Calculated properties

When the (114) surface of BeSiSb2 (space group I-42d) is calculated with r2SCAN meta-GGA, the surface energy γ is 0.8 J m⁻².

When the (150) face of radium manganese sulfide RaMnS2 (space group Cmcm, orthorhombic) (no spin) is calculated with r²SCAN+rVV10, the surface energy γ is 0.7 J m⁻².

We ran r²SCAN+rVV10 on the (11-20) face of bismuth zirconium oxide Bi6ZrO12 (space group R-3, rhombohedral) and found that its surface energy γ is 0.3 J m⁻².

When the (310) face of ordered In0.75Ga0.25Te (space group I-42m, tetragonal) is calculated with r²SCAN+rVV10, the surface energy γ is 0.3 J m⁻².

When the (11-1) surface of Cd3In2S6 (space group Cm) is calculated with r²SCAN+rVV10, the surface energy γ is 0.7 J m⁻².

We ran r2SCAN meta-GGA on the (101) face of silver zinc gallium sulfide AgZn2GaS4 (space group I-42m, tetragonal) and found that its surface energy γ is 0.6 J m⁻².

We ran r2SCAN meta-GGA on the (118) face of calcium scandium platinum arsenide Ca2ScPt7As3 (space group I-4m2, tetragonal) and found that its surface energy γ is 1.2 J m⁻².

When the (110) face of BrF5 (space group Cmc2_1, orthorhombic) is calculated with r²SCAN+rVV10, the surface energy γ is 0.1 J m⁻².

We ran r2SCAN meta-GGA on the (010) face of Zr3GeSi (space group Cmmm, orthorhombic) and found that its surface energy γ is 2.2 J m⁻².

When the (112) face of niobium gallium boride Nb5GaB2 (space group I4/mcm, tetragonal) is calculated with r2SCAN meta-GGA, the surface energy γ is 2.8 J m⁻².

We ran r2SCAN meta-GGA on the (110) face of barium copper indium fluoride BaCuInF7 (space group C2/c, monoclinic) and found that its surface energy γ is 0.6 J m⁻².

When the (11-1) face of barium strontium molybdenum oxide Ba2SrMoO6 (space group P2_1/c, monoclinic) is calculated with r2SCAN meta-GGA, the surface energy γ is 0.8 J m⁻².

We ran r2SCAN meta-GGA on the (10-14) face of ordered Mg0.5Zn0.5TiO3 (space group R3, rhombohedral) and found that its surface energy γ is 1.1 J m⁻².

We ran r²SCAN+rVV10 on the (012) face of Mn-Fe compound Mn3Fe (space group Pmmm, orthorhombic) and found that its surface energy γ is 2.2 J m⁻².

We ran r²SCAN+D4 on the (0001) surface of TaSe (space group R-3m) and found that its surface energy γ is 0.1 J m⁻².

When the (0001) face of Hf2CO (space group R-3m, rhombohedral) is calculated with r2SCAN meta-GGA, the surface energy γ is 1.1 J m⁻².

When the (102) face of gold gallium selenide AuGaSe2 (space group I-42d, tetragonal) is calculated with r²SCAN+rVV10 (remark: perhaps lowered by a distortion), the surface energy γ is 0.3 J m⁻².

When the (22-1) face of GaPSe2S2 (space group C2, monoclinic) is calculated with r2SCAN meta-GGA, the surface energy γ is 0.4 J m⁻².

We ran r2SCAN meta-GGA on the (20-1) face of calcium aluminum oxide Ca11Al14O32 (space group C2, monoclinic) (remark: may be polar) and found that its surface energy γ is 1.3 J m⁻².

We ran r²SCAN+rVV10 on the (171) face of hafnium copper germanide Hf2CuGe4 (space group Cmcm, orthorhombic) and found that its surface energy γ is 1.7 J m⁻².

We ran r2SCAN meta-GGA on the (31-1) face of Rh-Pt compound Rh5Pt2 (space group C2/m, monoclinic) and found that its surface energy γ is 2.1 J m⁻².

When the (20-1) face of cesium titanium selenide Cs2TiSe4 (space group C2/m, monoclinic) is calculated with r²SCAN+rVV10, the surface energy γ is 0.2 J m⁻².

When the (210) surface of K3SbSe3 (space group P213) is calculated with r²SCAN+rVV10, the surface energy γ is 0.3 J m⁻².

When the (100) surface of Tb4O4S3 (space group Amm2) is calculated with r2SCAN meta-GGA, the surface energy γ is 1.1 J m⁻².